Simulation summary

Calculations on a (001)-oriented TiNiSi-type LaPdSn surface (top layer PdSn, then La) with r2SCAN yield an azimuthally averaged tensile surface stress of 1.0 N/m.
With r2SCAN+rVV10, we obtain for a (11-20)-oriented rhombohedral CsGeCl3 surface [#160] (top layer Cl, then CsGeCl) an azimuthally averaged tensile surface stress of 0.1 N/m.
Calculations on a (11-20)-oriented CuPt-type InGaP2 surface (top layer InGaP2, then InGaP2) with r2SCAN yield an azimuthally averaged tensile surface stress of 0.6 N/m.
Calculations on a (10-11)-oriented NiCu3 surface [#166] (top layer half a plane of Cu, then Cu and Ni) with r2SCAN yield an azimuthally averaged tensile surface stress of 1.5 N/m.
With r2SCAN, we obtain for a (100)-oriented sigma-phase Nb2Al surface (top layer Al, then 2 Nb) an azimuthally averaged tensile surface stress of 2.0 N/m.
Calculations on a (001)-oriented MgCo2B2 surface [#139] (top layer half a plane of Mg, then B) with r2SCAN yield an azimuthally averaged tensile surface stress of -2.2 N/m.
Calculations on a (100)-oriented NaCu(SO4)F surface [#15] (top layer O, then O and NaCuSF) with r2SCAN yield an azimuthally averaged tensile surface stress of 0.4 N/m.
Calculations on a (001)-oriented HoRuSi surface [#62] (top layer Ho, then Si) with r2SCAN yield an azimuthally averaged tensile surface stress of 2.8 N/m.
Calculations on a (100)-oriented L21 ScPd2In surface (top layer half a plane of Pd, then ScIn) with r2SCAN yield an azimuthally averaged tensile surface stress of 1.4 N/m.
Calculations on the (110) surface of SrZn11 [I41/amd] (ending in half a plane of SrZn over 2 Zn) with r2SCAN yield an azimuthally averaged tensile surface stress of 1.1 N/m.
Calculations on a (0001)-oriented SmPdP surface [#194] (top layer half a plane of Sm, then PdP) with r2SCAN yield an azimuthally averaged tensile surface stress of -0.1 N/m.
Calculations on the (10-10) surface of V2CAs [P63/mmc] (ending in As (out of V2As) over 2 V (out of V2As) and 2 C) with r2SCAN yield an azimuthally averaged tensile surface stress of 2.3 N/m.